Simulation summary

Within r²SCAN on HSE06 geometries, a substitutional zinc atom complexed with interstitial fluorine (Zn_Si–F_i) in c-elemental silicon (charge +1, spin 1, about Cs symmetry, nucleus: Si with 4 Si at 2.34 to 2.36 Å, 5.76 Å from the atom with the most spin) (remark: the ground state is unsure; not fully relaxed; sensitive to the k-mesh) is found to have a net spin within the atom's Voronoi cell of 0.013 electrons.